Crystal; Space group; Method; Result
La2PtGe; No. 11; DFT (r2SCAN); "density 8.44 g/cm^3; energy above the lowest-energy combination of other phases 35 meV per atom; Fermi-level density of states 0.31 per eV per atom"
LiAlTe2; No. 122; r²SCAN+rVV10; "density 4.05 g/cm^3; energy above the lowest-energy combination of other phases -56 meV per atom; cohesive energy Ec 3.42 eV/atom"